{"formula": "CuBe2GaTe4", "sg": "I-42m", "case": "temperature: 300, mass of: Cu, mass: 6.9", "xc": "Boltzmann equation in PET-MAD, on a structure that the potential relaxed and DFT didn't, with Cu's mass set to 6.9", "off-diagonal share of the phonon thermal conductivity at 300 K (BTE, machine-learned force field, mass of one atomic species changed) [%]": 0.38, "relative contribution of four-phonon processes to the scattering of heat-carrying modes at 300 K, from the Boltzmann transport equation with a machine-learned potential and one element's atomic mass modified [%]": 11.1, "phonon MFP at 50% κ_L accumulation at 300 K from the MLIP-based BTE with the atomic mass of one element modified [nm]": 186.8, "κ_L along a at 300 K (MLIP + BTE, one element's mass changed) [W/m-K]": 25.12, "MLIP-based phonon thermal conductivity in the b direction at 300 K from Boltzmann transport theory with one element's mass artificially altered [W/m-K]": 25.12, "c-axis κ_L at 300 K (MLIP, phonon BTE, one element's mass modified) [W/m-K]": 23.77}
{"formula": "orthorhombic FeNi2Pt(221) surface", "sg": "Cmcm", "xc": "r2SCAN", "electron work function [eV]": 4.86}